Computed values

Within r2SCAN, a (101)-oriented CaNiPtSi2 surface in I4mm, no. 107 (nonmagnetic calculation) is found to have a γ_surf of 1.37 J m-2.
Within the learned potential PET-MAD (on structures that it relaxed and DFT didn't), LaAcMg4 in F-43m, no. 216 (ion: H, by: interstitial) is found to have a migration energy of interstitial hydrogen from a machine-learned potential of 0.20 eV and a 3D migration barrier of interstitial H (machine-learning potential) of 0.20 eV.
ZrSiTe in P4/nmm was studied in optB88-vdW, where its crystal density equals 6.03 g/cm³ and its total density of states (TDOS) at E_F equals 0.23 per eV per atom. When it is measured, the density is 6.309 g/cm³ (tetragonal, X-ray density from lattice parameters).
a (112)-oriented Ca4LaO5 surface in I4/m, no. 87 was studied in r2SCAN, where its γ_surf equals 0.74 J m-2.
TbMgRh in P-62m was studied in r2SCAN, where its crystal density equals 7.72 g/cm³, its formation energy with respect to competing phases equals 9 meV per atom and its total density of states (TDOS) at E_F equals 0.55 per eV per atom.
a (0001)-oriented Sr2Ir3Ga surface in R-3m, no. 166 was studied in r2SCAN, where its vacuum work function equals 2.23 eV.
Within r2SCAN, cubic spinel ZnGa2O4 is found to have a net magnetization of 0.00 μB per atom.
Within r2SCAN+rVV10, BeInF5 in C2/c, no. 15 is found to have a crystal density of 3.71 g/cm³, a formation energy with respect to competing phases of 30 meV per atom and a cohesive energy E_c of 4.67 eV per atom.
Sr2Al6O11 in Pnnm, no. 58 was studied in r2SCAN, where its net magnetization equals 0.00 μB per atom.
Within HSE06+D3, Sc2CO in R-3m, no. 166 is found to have a ΔE_f of -2.15 eV per atom.
CsNaO in P4/nmm, no. 129 was studied in r2SCAN, where its crystal density equals 4.45 g/cm³, its formation energy with respect to competing phases equals 12 meV per atom and its cohesive energy E_c equals 2.76 eV per atom.
Within VASP (PBEsol with hybrid band edges), MgTe with 10^18 lithium dopant atoms per cubic centimetre, synthesized at 1000 °C with the anion share set to 0.4 is found to have a base-10 logarithm of the equilibrium solubility in cm⁻³ of 21.48 and a thermodynamic supersaturation of -0.670 eV.
Within vdW-DF3-opt2, CsBiCl6 in R-3 is found to have a crystal density of 3.90 g/cm³.
a (100)-oriented rock-salt ThAs surface was studied in r2SCAN+rVV10, where its vacuum work function equals 3.12 eV.
Within Band-to-band tunnelling model with HSE06 gap and PBE momentum matrix elements, 2e15 cm-3 doped 3C-BP of thickness 14 µm (remark: an upper limit) is found to have a log₁₀ tunnelling current density at breakdown of -20 A/cm².
Within r2SCAN, TaWSi4 in P6222, no. 180 (anion: Si) is found to have an energy change on hydrolysis to give SiH4 of -1.51 eV per H₂O.
Within PBE, Cs4LiTiO4 in I-4, no. 82 is found to have a calculated bandgap energy of 0.00 eV.
Si(111) terminated with 2/3 I and 1/3 H under +1% strain was studied in PBEsol, where its grafting reaction energy equals -0.441 eV per site.
Within r2SCAN, CuBS2 in Pna21, no. 33 is found to have a cell volume per atom of 14.1 Å^3/atom.
the Pt contact to GaAs(110) through H-capped 2-atomic-layer Si was studied in our DFT code (r2SCAN), where its n-type barrier height φ_Bn equals 1.03 eV.
Within VASP (PBEsol, Makov-Payne), fourfold-coordinated vacancy adjacent to La in HfO2 at Δμ(O) = −4.15 eV (remark: Fermi level 2 eV below the conduction edge) is found to have a ΔE_form of 2.65 eV.
witherite (BaCO3) in Pnma, no. 62 was studied in a calculation of Eu²⁺'s light (r2SCAN+U ΔSCF and a learned potential's force constants), where its full width at half maximum of Eu2+ emission (300 K) equals 348 meV.
RbLaO2 in P63/mmc, no. 194 was studied in r2SCAN, where its hole self-trapping energy equals 0.46 eV and its depth of the hole polaron level equals 1.29 eV.
Within r2SCAN+rVV10, Ba3P4 in Fdd2, no. 43 is found to have a crystal density of 4.26 g/cm³, a formation energy with respect to competing phases of -36 meV per atom and a cohesive energy E_c of 4.17 eV per atom.
Within HSE06, NaGe2N3 in Cm is found to have a calculated bandgap energy of 3.67 eV.
a (001)-oriented Cs2YbI2Br2 surface in I4/mmm, no. 139 was studied in r2SCAN+rVV10, where its γ_surf equals 0.12 J m-2.
MgTiN2 in R-3m, no. 166 was studied in DD-r2SCANH, where its calculated bandgap energy equals 1.24 eV.
Within r2SCAN, PaOs3B in Pm-3m is found to have a ΔE_f of -0.41 eV per atom.
Within our DFT code (PBEsol), SiC: 4H-SiC with 1 Al and 2 C added, and 2 Si removed, in charge state −1, structure e191fc is found to have a relative energy (starting structure = 0) of -4.54 eV.
Within r2SCAN, TmIn2 in Cmmm is found to have a ΔE_f of -0.53 eV per atom.
The (001) surface of CsAu2Ge2 in Cmcm was studied in PBE, where its vacuum work function equals 1.16 eV.
MoTe2 with 10^20.46 niobium dopant atoms per cubic centimetre, synthesized at 800 °C with the anion share set to 0.4 was studied in HSE06 with charged-cell correction, where its acceptor transition level relative to the VBM equals 0.108 eV.